Computed values

r2SCAN meta-GGA predicts that the point defect Vac(Cu) (q = 0) in tetragonal VPd₆Cu in #123 (Cu-rich) has an energy of formation with atoms fixed at their unrelaxed positions of 1.38 eV and a change in total magnetization of 0.1 μ_B.
r²SCAN+U gives the (01-15) surface plane of rhombohedral Ba₂CoB₆O₁₂ in #148 (top layer O, then O and O, from the bulk band edges) an electron affinity χ of 1.83 eV.